HfNi5P [P4/mmm] / r²SCAN / N(E$_F$): 0.53 per eV per atom
Ga$_2$LaPt$_3$ [P6/mmm] / r²SCAN / gallium 4s occupation number per atom: 1.1 / barycentre of the filled part of the Ga 4s band referenced to the Fermi energy: -7.59 eV / gallium 4p occupation number per atom: 2.2 / barycentre of the filled part of the Ga 4p band referenced to the Fermi energy: -4.14 eV